First-principles data

Calculations on an ordered monolayer of the thiol C11H24S (R-SH → RS* + H*, R = undecyl, H* on a surface anion) on bare α-Al2O3(0001) (5.11 molecules per nm², 1 per cell) with BEEF-vdW on rev-vdW-DF2 geometries (remark: this kind of calculation missed its lab check; such changes were mostly too negative) yield a work function change upon coating (vacuum level shift, no band bending) of 0.63 eV.
Calculations on the reaction Ru(MeCp)2(g) + 5 chd(g) → Ru(s) + 5 C6H6(g) + 6 C2H4(g) (chd: 1,3-cyclohexadiene) with rev-vdW-DF2 (remark: this method missed its lab check, putting depositions too far uphill) yield an electronic energy of reaction of 0.31 eV, a Gibbs free energy change at 200 °C for gaseous reactants and products each at 1 bar of -3.76 eV, a Gibbs free energy change at 300 °C for gaseous reactants and products each at 1 bar of -4.52 eV and a Gibbs free energy change at 400 °C for gaseous reactants and products each at 1 bar of -5.29 eV.
With rev-vdW-DF2, we obtain for the decomposition of surface-bound CHCHCHCHCHO to surface-bound CHCCHCHCHO and hydrogen adatom on Mo(110) (remark: not checked against measurements) a ΔE of reaction with adsorbates at infinite separation of -0.69 eV.
With r2SCAN+rVV10, we obtain for one CH4 molecule in hydrogenated amorphous silicon carbonitride (SiCN:H) with 39% H (modelled as Si36N22C28H54) (at one cell's bottleneck, in a ring of 13 Si, 10 C and 3 N atoms, centred 1.67 Å from the nearest atom of the undisturbed glass, closest contact H to H 1.75 Å) (remark: not checked against measurements; the glass is a bond-switching model) an energy barrier for permeation from the gas phase to the highest saddle point on the most favourable path through the glass of 0.78 eV, an Ea for diffusion (highest transition state on the easiest route through the glass vs. the most stable site) of 1.08 eV and a change in the permeation barrier due to zero-point motion of 0.11 eV.